First-principles data

Compound; Case; Method; Remark; ¹¹⁵In quadrupolar coupling constant C_Q [MHz]; Asymmetry parameter η of the electric field gradient tensor
amorphous InGaZnO4 quenched at 3 K/ps; "In atom (bonded to 5 O; 2.78 Å from the defect) at interstitial H (charge +1; as a hydroxyl; nearest metals Zn at 2.4 Å, Zn at 2.5 Å, In at 2.6 Å, In at 2.8 Å and Ga at 3.3 Å)"; DFT-r2SCAN; "such values missed their lab check, which had only other elements; a learned potential made the glass"; 318; 0.45
amorphous oxide with a metal composition of In:Ga:Zn = 2:1:1; "In atom (with a share of the trapped electrons; neighbours O at 2.13, 2.16, 2.17 and 2.39 Å; nearest metal Zn at 2.88 Å; 1.91 Å from the defect) at an O vacancy (charge 0; the missing O was bonded to 2 In and 2 Zn; nearest metals Zn at 1.6 Å, In at 1.9 Å, In at 2.2 Å, Zn at 2.4 Å and In at 3.5 Å)"; LAK on r2SCAN geometries; "such values missed their lab check, which had only other elements; a learned potential made the glass"; 280; 0.27